Simulation summary

Q: What does r2SCAN shifted to the HSE06 gap give for Ca2FeN2 (space group Pnma)?
A: The computed absorption onset relative to the band gap is 0.22 eV, the direct absorption onset at α = 10 μm⁻¹ is 2.28 eV, the direct optical absorption coefficient α at λ = 589 nm is 5.5 per μm and the limiting efficiency of a 0.5-micrometre-thick solar cell based on the direct absorption spectrum is 21.8 %.

Q: What does r2SCAN+rVV10 shifted to the HSE06 gap give for K2PbNpS4 (space group P2/m, #10)?
A: The computed absorption onset relative to the band gap is 0.19 eV, the direct absorption onset at α = 10 μm⁻¹ is 3.64 eV, the direct optical absorption coefficient α at λ = 589 nm is 2.8 per μm and the limiting efficiency of a 0.5-micrometre-thick solar cell based on the direct absorption spectrum is 20.0 %.

Q: What does r2SCAN shifted to the HSE06 gap give for YAgOTe (space group P4/nmm, #129)?
A: The computed absorption onset relative to the band gap is 0.13 eV, the direct absorption onset at α = 10 μm⁻¹ is 2.66 eV, the direct optical absorption coefficient α at λ = 589 nm is 0.00 per μm and the limiting efficiency of a 0.5-micrometre-thick solar cell based on the direct absorption spectrum is 16.4 %.

Task: estimate the r2SCAN+rVV10 shifted to the HSE06 gap result for W3Te2S4 (space group P3m1).
Answer: computed absorption onset relative to the band gap 0.97 eV, direct absorption onset at α = 10 μm⁻¹ 1.65 eV, direct optical absorption coefficient α at λ = 589 nm 21 per μm and limiting efficiency of a 0.5-micrometre-thick solar cell based on the direct absorption spectrum 0.5 %

Q: What does r2SCAN+rVV10 shifted to the HSE06 gap give for Ag2Pb2US6 (space group C2/m, #12)?
A: The computed absorption onset relative to the band gap is 0.20 eV, the direct absorption onset at α = 10 μm⁻¹ is 2.31 eV, the direct optical absorption coefficient α at λ = 589 nm is 4.5 per μm and the limiting efficiency of a 0.5-micrometre-thick solar cell based on the direct absorption spectrum is 22.9 %.

Task: estimate the r2SCAN+rVV10 shifted to the HSE06 gap result for Rb2LiSb (space group Cmcm, #63).
Answer: computed absorption onset relative to the band gap 0.27 eV, direct absorption onset at α = 10 μm⁻¹ 2.32 eV, direct optical absorption coefficient α at λ = 589 nm 5.8 per μm and limiting efficiency of a 0.5-micrometre-thick solar cell based on the direct absorption spectrum 23.8 %

Task: estimate the r2SCAN+U shifted to the HSE06 gap result for Ca2ScWO6 (space group C2/m, #12).
Answer: computed absorption onset relative to the band gap 1.17 eV, direct absorption onset at α = 10 μm⁻¹ 2.78 eV, direct optical absorption coefficient α at λ = 589 nm 0.49 per μm and limiting efficiency of a 0.5-micrometre-thick solar cell based on the direct absorption spectrum 9.8 %

Task: estimate the r2SCAN+rVV10 shifted to the HSE06 gap result for NaInSn2Br8 (space group P2/m, #10).
Answer: computed absorption onset relative to the band gap 0.28 eV, direct absorption onset at α = 10 μm⁻¹ 2.64 eV, direct optical absorption coefficient α at λ = 589 nm 0.00 per μm and limiting efficiency of a 0.5-micrometre-thick solar cell based on the direct absorption spectrum 12.4 %